DFT results

Within HSE06+D3(BJ), a tellurium-for-tantalum substitution (TeTa) (site 1 of 2) in 4Hb-tantalum(IV) sulfide (#194) (x_Te = 8.33%) is found to have an average DOS within approximately ±0.4 eV of the Fermi level of 0.420 states/eV per atom.
Bi$_{2}$InTe$_{4}$ (#166) was studied in LDA, where its average DOS within approximately ±0.4 eV of the Fermi level equals 0.336 states/eV per atom.
Within GGA-PBEsol, neutral yttrium on the antimony site (YSb) in Pd$_{4}$Sb$_{2}$Y (#136) (28-atom supercell, referenced to the pure elements) is found to have a defect formation energy of 0.6 eV.
A (010) film of VRh5 (about 11 Å thick, with Pd for the outermost Rh) was studied in TM, where its average DOS within approximately ±0.2 eV of the Fermi level equals 1.032 states/eV per atom.